{"compound": "Al(Me-amd)Cl adsorbed on Al-terminated RuAl(100)", "system": "Me-amd: N,N'-dimethylacetamidinate", "method": "optB88-vdW//rev-vdW-DF2", "remark": "the same calculation in rev-vdW-DF2 missed its lab check", "E_f [Al(s)/CH4(g)/NH3(g)/HCl(g)/H2(g) references] [eV]": 0.40}
{"compound": "beta-Ga2O3", "system": "diffusion of the S_O-V_O complex, path: the lowest for long-range travel along one line, charge +2", "method": "r²SCAN", "remark": "a rival form or path lies close; not checked against measurements", "migration barrier at a hydrostatic volumetric strain of -1.5% [eV]": 1.892, "migration barrier at a hydrostatic volumetric strain of +1.5% [eV]": 2.088, "migration barrier E_m (ε_biaxial = -2%, (001) plane) [eV]": 1.637, "migration barrier E_m (ε_biaxial = +2%, (001) plane) [eV]": 2.393, "migration energy at -1% strain under uniaxial stress along [100] [eV]": 1.815, "migration energy at +1% strain under uniaxial stress along [100] [eV]": 2.173}
{"compound": "the gas-phase reaction [Pb(NH2)2]2 → 2 Pb(NH2)2", "method": "r²SCAN-D4//PBE0-D3(BJ)", "remark": "not checked against measurements", "enthalpy of dissociation at 298 K [kJ mol⁻¹]": 152.4}
{"compound": "model 4 of a 4H-SiC slab with SiO2-covered polar surfaces", "system": "O atom (bonded to 1 H at 1.00 Å and 2 Si at 1.75 to 1.78 Å; bonded to the added H; 0.9 Å into the amorphous SiO2 from the interface at the Si face (0001) of 4H-SiC) at a regular C-C bond with added H (charge +1; 0.2 Å into the 4H-SiC from the interface at the Si face (0001) of 4H-SiC) in a stack", "method": "r²SCAN ΔSCF on HSE06 geometries", "remark": "atoms' shifts narrowly missed their lab check; one small model of the interface; the passivant doesn't stay bonded at the defect", "O 1s XPS peak shift toward higher binding energy from the average position inside the amorphous SiO2 before the defect is introduced [eV]": 2.30}
{"compound": "AlAu", "space_group": "P21/m", "system": "Al_Au antisite paired with an Au interstitial, lowest-energy configuration found, unit cell with β = 92°", "method": "PBEsol + dilute-defect thermodynamics", "remark": "not checked against measurements", "effective defect formation energy E_f,eff from the local Arrhenius slope of concentration at 300 °C, stoichiometric compound [eV]": 2.00, "apparent defect formation energy at 300 °C, 0.2 at.% excess Al [eV]": 1.51, "apparent defect formation energy at 300 °C, 0.2 at.% excess Au [eV]": 2.48}
{"compound": "gaseous C7F8⁻", "system": "doublet, anion of: octafluorotoluene", "method": "ωB97X-D3(BJ)", "minimum Hirshfeld charge on a single F atom [e]": -0.14, "highest q_Hirshfeld among the F atoms [e]": -0.09, "minimum Hirshfeld charge on a single C atom [e]": -0.19, "highest q_Hirshfeld among the C atoms [e]": 0.19, "minimum Hirshfeld spin population on any F atom": 0.02, "maximum Hirshfeld spin population on a single F atom": 0.08}
{"compound": "gas-phase negative ion formation via e⁻ + Ta(GeH3)Cl4 → Ta(GeH3)Cl3⁻ + Cl", "method": "B2GP-PLYP-D3(BJ)//ωB97X-D3(BJ)", "remark": "not checked against measurements", "thermochemical reaction threshold ΔE(0 K) [eV]": 2.02}
{"compound": "gas-phase dissociative ionization e⁻ + nPrNH2 → NH2CH2CH2⁺ (rearranged) + CH3 + 2 e⁻", "system": "parent molecule: propylamine", "method": "CCSD(T)//ωB97X-D3(BJ)", "thermochemical reaction threshold ΔE(0 K) [eV]": 9.03}
{"compound": "amorphous Si3N4 with 4.3 NH2 and 4.3 NH per 100 Å² of surface", "system": "(cyclopentadienyl)tris(dimethylamido)hafnium adsorbed on a full inhibitor layer of pivalic acid (bound by tBuCOOH + NH2* → C5H9O2* + NH3; 3.4 per nm²), slab cell with a surface area of 1.16 nm²", "method": "r²SCAN+rVV10", "remark": "one patch of a glass that a learned potential made; the slab has a lower form", "nearest-neighbor distance from the molecule's Hf to inhibitor H [Å]": 3.39, "vertical position of the precursor's Hf atom relative to the topmost non-hydrogen atom of the unperturbed layer, positive above [Å]": 2.8, "net Bader charge of the adsorbed molecule [e]": 0.01}
{"compound": "amorphous ternary oxide containing indium and zinc in a mole ratio of 5 to 1", "system": "O atom (bonded to 4 In; 2.77 Å from the defect) at interstitial H (charge +1; as a hydroxyl; nearest metals In at 2.5 Å, In at 2.7 Å, In at 2.8 Å, In at 2.8 Å and In at 2.9 Å)", "method": "r²SCAN", "remark": "not checked against measurements; a learned potential made the glass; without the cell's charged background, about 0.2 eV higher per unit of positive charge; with the core hole its sign may differ", "initial-state oxygen 1s core-electron binding energy minus its mean value in the film without defects [eV]": -0.11, "initial-state O 1s core-level binding energy shift relative to the same atom in the defect-free structure [eV]": -0.15}
{"compound": "Al on Zr's site in a stack of orthorhombic Hf0.5Zr0.5O2 between W(001) electrodes", "system": "8.0 Å from the electrode's outer plane at interface 2, in the orthorhombic Hf0.5Zr0.5O2, at a site bonded to 7 O, 7.5×10¹³ per cm²", "method": "LAK", "remark": "one site in one model", "defect charge q for the Fermi level at that of the electrode [e]": -1, "number of electrons the electrode gains from the defect, from Bader analysis": -0.23, "q_B(Al), the net Bader charge [e]": 2.60}
{"compound": "amorphous In-Ga oxide (In:Ga = 1:1)", "system": "O atom (bonded to 2 In and 1 Ga at 1.87 to 2.12 Å), defect-free, quenched sample 2", "method": "r²SCAN", "remark": "such values missed their lab check; a learned potential made the glass", "¹⁷O C_Q [MHz]": 3.89, "electric-field-gradient (EFG) asymmetry η": 0.21}
{"compound": "amorphous InGaZnO4 of low density (5.24 g/cm³)", "system": "O atom (bonded to 1 In and 2 Ga; 3.68 Å from the defect) at an O vacancy (charge +2; the missing O was bonded to 2 Ga and 1 Zn; nearest metals Zn at 2.8 Å, Ga at 3.0 Å, Ga at 3.1 Å, Ga at 3.1 Å and Zn at 3.1 Å)", "method": "HSE06 on r²SCAN geometries", "remark": "such values missed their lab check; a learned potential made the glass; includes a lasting rearrangement of the glass", "¹⁷O C_Q [MHz]": 4.92}
{"compound": "m-HfO2(001) on a-SiO2", "system": "Si atom (bonded to 4 O at 1.62 to 1.65 Å; 4.6 Å from the defect's centre; 0.6 Å into the amorphous SiO2 from the interface) at interstitial H (charge +1; 1.5 Å into the amorphous SiO2 from the interface) in a stack", "method": "HSE06 ΔSCF", "remark": "atoms' shifts narrowly missed their lab check; one small model of the interface; the frozen core made Si's shifts 12% too large in test molecules", "Si 2p core-level shift (CLS) referenced to the same atom in the defect-free cell [eV]": 0.24}
{"compound": "wurtzite Al0.75Sc0.25N alloyed with Gd at 2.08% of the cation sites", "system": "cell and ions relaxed to zero stress, single Al35Sc12GdN48 SQS cell", "method": "GGA-PBEsol", "remark": "the same calculation in r2SCAN+rVV10 missed its lab check", "thickness-mode electromechanical coupling coefficient kt² [%]": 17.4}
{"compound": "Zn-substituted rutile TiO2 (12-f.u. supercell, 1 Zn_Ti, 1 oxygen vacancy)", "system": "configuration: lowest-energy found, stress: none, space group: Pm", "method": "HSE06 on r²SCAN+rVV10 geometries", "remark": "not checked against measurements", "calculated E_g [eV]": 3.61}
{"compound": "the gas-phase reaction MoOF4 + Si(CH3)(OSiH3)3 → Mo(OSi(OSiH3)3)(CH3)F4", "system": "second reactant: a molecular model of a methyl; surface modeled: a low-k organosilicate", "method": "ωB97M-V//ωB97X-D3(BJ)", "remark": "not checked against measurements", "molar reaction enthalpy Δ_rH at T = 298 K [kJ mol⁻¹]": 15.6, "reaction Gibbs energy Δ_rG at 100 °C and 1 bar [kJ mol⁻¹]": 85.5, "reaction Gibbs energy Δ_rG at 200 °C and 1 bar [kJ mol⁻¹]": 104.6, "reaction Gibbs energy Δ_rG at 300 °C and 1 bar [kJ mol⁻¹]": 123.5, "reaction Gibbs energy Δ_rG at 400 °C and 1 bar [kJ mol⁻¹]": 142.3}
{"compound": "reaction Ti(N(CH3)2)4* → Ti(CH3NCH2)(N(CH3)2)3* + H* on Si-terminated C54-TiSi2(111) precovered with 8.8 Si per nm²", "system": "lateral cell area: 1.82 nm²", "method": "harmonic transition-state theory on r²SCAN+rVV10//rev-vdW-DF2", "remark": "the same calculation in rev-vdW-DF2 missed its lab check on clean surfaces' barriers; the barrier may be far too high, as the path may not begin at the reactant's lowest pose; the search may have missed a lower arrangement of the layer; may be too fast, as any rise to the separated fragments isn't counted", "decadic logarithm of the forward rate coefficient in s⁻¹ at 200 °C": 1.0, "decadic logarithm of the forward rate coefficient in s⁻¹ at 300 °C": 3.3, "decadic logarithm of the forward rate coefficient in s⁻¹ at 400 °C": 4.9, "common logarithm of the reaction probability per molecule striking the surface from the gas at 300 °C": -1.5}
{"compound": "perovskite SrHfO3", "system": "(001) film at -1% biaxial strain, space group P21/m", "method": "r²SCAN+rVV10", "remark": "not checked against measurements", "Hf effective coordination number": 6, "maximum displacement of hafnium atoms from their ideal sites [Å]": 0.00, "maximum displacement of oxygen atoms from their ideal sites [Å]": 0.44}
{"compound": "H3PO4-promoted Si–N hydrolysis of SiH2(NH2)-NHSiH3 (H-rich nitride/polysilazane cluster model) in water", "system": "associative pathway, 3 additional explicit waters, etchant concentration 1 mol/L", "method": "PBE0-D3(BJ)/SMD//B3LYP-D4", "remark": "this method missed its lab check; probably overstates the barrier, as another protonated group would leave first; ωB97M-V's Si-N barriers are far below those from measured etch rates", "activation free energy at 25 °C (largest rise from the reactants or any earlier minimum) [kJ mol⁻¹]": 34.7, "common logarithm of the transition-state theory (TST) rate per bond per second in 1 molar etchant at 25 °C": 6.7}
{"compound": "amorphous oxide with a metal composition of In:Ga:Zn = 2:1:1", "system": "Zn atom (bonded to 4 O; 2.83 Å from the defect) at interstitial H (charge -1; as H on metal; nearest metals Zn at 1.6 Å, In at 2.1 Å, Ga at 2.7 Å, Zn at 2.8 Å and In at 3.2 Å)", "method": "HSE06 on r²SCAN geometries", "remark": "such values missed their lab check; a learned potential made the glass; usually not the lowest form at this charge; the sign means little, as η is near 1", "C_Q(⁶⁷Zn) [MHz]": -10.8}
{"compound": "two-atom system of uncharged Na and Nb in free space", "system": "lowest-lying state found, measured from the free-atom dissociation limit", "method": "scalar-relativistic ωB97M-V", "remark": "not checked against measurements", "pair potential V(r) at r = 1.8 Å [eV]": 3.602, "pair potential V(r) at r = 2 Å [eV]": 1.678, "pair potential V(r) at r = 2.2 Å [eV]": 0.373, "pair potential V(r) at r = 2.4 Å [eV]": -0.365, "pair potential V(r) at r = 2.6 Å [eV]": -0.754}
{"compound": "amorphous SiO2 surface carrying 4.1 × 10¹⁴ OH/cm²", "system": "band of the O-H stretch of hydrogen-bonded OH bonded to Si (the 3rd highest in wavenumber of 3 such; one mode per cell) at the reacting site before the step O-H* + SiMe3Cl → O-SiMe3* + HCl, A_cell = 1.5 nm²", "method": "GGA-PBEsol", "remark": "one small patch, and a learned potential made the glass", "bond length averaged over the stretching bonds [Å]": 0.993}
{"compound": "Si2N2O", "space_group": "Cmc21", "system": "O vacancy (V_O), charge +1, spin 1/2, about Cs symmetry, nucleus: Si with 1 O at 1.62 Å and 3 N at 1.71 to 1.75 Å, 3.0 Å from the atom with the most spin, mean of 2 alike", "method": "PBEsol on HSE06 geometries", "remark": "this charge is never the stable one", "net unpaired spin inside the atomic Voronoi polyhedron [electrons]": 0.005}
{"compound": "organosilicate glass (SiCOH) with CH2 as a quarter of its bridges (modelled as Si32C16O48H32)", "system": "one NH3 molecule, at one cell's lowest site, centred 2.08 Å from the nearest atom of the undisturbed glass, closest contact H to H 2.28 Å", "method": "r²SCAN+rVV10", "remark": "not checked against measurements; the glass is a bond-switching model", "dissolution energy (referenced to the free gas, negative if favorable) [eV]": -0.44, "vibrational zero-point contribution to the solution energy E_sol [eV]": 0.06}
{"compound": "gas-phase reaction e + InF2(NH2) → NH2⁺ + InF2 + 2e", "method": "ωB97M-V//ωB97X-D3(BJ)", "remark": "not checked against measurements", "thermochemical reaction threshold ΔE(0 K) [eV]": 14.01}
{"compound": "gas-phase reaction Hf(CH3)2Cp2 + SiH(OSiH3)3 → Hf(Si(OSiH3)3)(CH3)Cp2 + CH4", "system": "second reactant: a molecular model of a hydride; surface modeled: silica", "method": "transition-state theory with Eckart tunneling on ωB97M-V//ωB97X-D3(BJ)", "remark": "not checked against measurements", "log10 k_HPL at 100 °C (k in cm³/molecule/s)": -33.7, "log10 k_HPL at 200 °C (k in cm³/molecule/s)": -30.3, "log10 k_HPL at 300 °C (k in cm³/molecule/s)": -28.0, "log10 k_HPL at 400 °C (k in cm³/molecule/s)": -26.4}
{"compound": "Si(100)-(2×1) with two F atoms per dimer, one at each end", "system": "O atom (in C7H5CoO2; bonded to C, and to Si of the surface) of reacted CoCp(CO)2 (inserted into a surface Si-Si bond), adsorption density 0.85 nm⁻²", "method": "HSE06 ΔSCF on r²SCAN+rVV10 geometries", "remark": "not checked against measurements; other products may be lower", "core-level O 1s binding-energy shift (relative to O bonded to C in gaseous CoCp(CO)2) [eV]": -1.06}
{"compound": "amorphous oxide with a metal composition of In:Ga:Zn = 4:1:1", "system": "In atom (bonded to 5 O; to 6 O without the defect; 2.39 Å from the defect) at an O vacancy (charge 0; the missing O was bonded to 3 In and 1 Zn; nearest metals In at 1.9 Å, In at 2.0 Å, In at 2.4 Å, Zn at 2.7 Å and Ga at 3.6 Å)", "method": "LAK on r²SCAN geometries", "remark": "such values missed their lab check, which had only other elements; a learned potential made the glass; it may ionize in a larger cell", "¹¹⁵In C_Q [MHz]": -351}
{"compound": "polar Pca2₁ phase of Hf0.5Zr0.5O2 with 6.25 cat.% Gd and compensating vacancies on 1.56% of O sites", "system": "cell and ions relaxed to zero stress, single Hf15Zr15Gd2O63 SQS cell", "method": "r²SCAN", "remark": "not checked against measurements", "one third of the trace of the optical dielectric tensor": 4.81}
{"compound": "the gas-phase dissociative ionization e⁻ + ZnMe(SiH3) → Zn(SiH3)⁺ + CH3 + 2 e⁻", "method": "r²SCAN-D4//ωB97X-D3(BJ)", "remark": "not checked against measurements", "thermochemical reaction threshold ΔE(0 K) [eV]": 9.86}
{"compound": "hafnium-doped wurtzite GaN (6.25% of the cation sites) with 2.08% compensating cation vacancies", "system": "cell and ions relaxed to zero stress, single Ga44Hf3N48 SQS cell", "method": "r²SCAN", "remark": "not checked against measurements", "v_L along c at constant D [km s⁻¹]": 7.47}